{"formula": "the reaction SiCl2OH* → SiClOH* + Cl* on Si-terminated Mo3Si(110)", "xc": "harmonic transition-state theory on optB88-vdW//rev-vdW-DF2", "remark": "the same calculation in rev-vdW-DF2 missed its lab check on barriers", "log₁₀ of the forward rate constant kf (s⁻¹) at 200 °C": 8.7, "log₁₀ of the forward rate constant kf (s⁻¹) at 300 °C": 9.3, "log₁₀ of the forward rate constant kf (s⁻¹) at 400 °C": 9.7, "log₁₀(k_−1/s⁻¹), reverse step, per site with θ = 1 for each reacting adsorbate, T = 300 °C": 11.4}
{"formula": "reaction CH3C* → CH3* + C* on Si-terminated ZrSi2(021) (axes c < a < b)", "xc": "harmonic transition-state theory on r2SCAN+rVV10//rev-vdW-DF2", "remark": "the same calculation in rev-vdW-DF2 missed its lab check on barriers", "log₁₀ of the forward rate constant kf (s⁻¹) at 200 °C": -3.8, "log₁₀ of the forward rate constant kf (s⁻¹) at 300 °C": -0.9, "log₁₀ of the forward rate constant kf (s⁻¹) at 400 °C": 1.2, "log₁₀(k_−1/s⁻¹), reverse step, per site with θ = 1 for each reacting adsorbate, T = 300 °C": -6.2}